With r2SCAN, we obtain for Sr2CaAlO4F in Fmmm a single-crystal elastic constant C44 of 81.5 GPa, a single-crystal elastic constant C55 of 67.1 GPa and a single-crystal elastic constant C66 of 57.5 GPa.
With r2SCAN, we obtain for Mg3RhGa in Cmcm a single-crystal elastic constant C11 of 135 GPa, a single-crystal elastic constant C12 of 42.3 GPa, a single-crystal elastic constant C13 of 56.4 GPa, a single-crystal elastic constant C22 of 124 GPa, a single-crystal elastic constant C23 of 61.7 GPa and a single-crystal elastic constant C33 of 120 GPa.
With r2SCAN, we obtain for Sc2V3Si4 in P41212 a single-crystal elastic constant C11 of 278 GPa, a single-crystal elastic constant C12 of 87.9 GPa, a single-crystal elastic constant C13 of 64.7 GPa, a single-crystal elastic constant C33 of 325 GPa, a single-crystal elastic constant C44 of 105 GPa and a single-crystal elastic constant C66 of 132 GPa.
Calculations on MnBPO4(OH)2 in #152 with r2SCAN+U yield a single-crystal elastic constant C11 of 151 GPa, a single-crystal elastic constant C12 of 54.2 GPa, a single-crystal elastic constant C13 of 57.1 GPa, a single-crystal elastic constant C33 of 159 GPa, a single-crystal elastic constant C44 of 34.4 GPa and a single-crystal elastic constant C14 of -0.7 GPa.
With r2SCAN+U, we obtain for LiCa2Mn2Si5O14(OH) in P-1 a single-crystal elastic constant C24 of 10.3 GPa, a single-crystal elastic constant C25 of 0.8 GPa, a single-crystal elastic constant C26 of 3.9 GPa, a single-crystal elastic constant C34 of 18.2 GPa, a single-crystal elastic constant C35 of 11.4 GPa and a single-crystal elastic constant C36 of 4.5 GPa.
Calculations on C12H12N4O3 in #2 with r2SCAN+rVV10 yield a single-crystal elastic constant C44 of 12.1 GPa, a single-crystal elastic constant C55 of 9.9 GPa, a single-crystal elastic constant C66 of 8.2 GPa, a single-crystal elastic constant C14 of -4.3 GPa, a single-crystal elastic constant C15 of 3.9 GPa and a single-crystal elastic constant C16 of -2.7 GPa.
Calculations on AgTiS2 in #194 with r2SCAN yield a single-crystal elastic constant C11 of 120 GPa, a single-crystal elastic constant C12 of 29.5 GPa, a single-crystal elastic constant C13 of 51.1 GPa, a single-crystal elastic constant C33 of 251 GPa and a single-crystal elastic constant C44 of 7.3 GPa.
With r2SCAN, we obtain for Bi4Cu3V2O14 in P-1 a single-crystal elastic constant C11 of 175 GPa, a single-crystal elastic constant C12 of 39.2 GPa, a single-crystal elastic constant C13 of 31.0 GPa, a single-crystal elastic constant C22 of 84.0 GPa, a single-crystal elastic constant C23 of 48.5 GPa and a single-crystal elastic constant C33 of 128 GPa.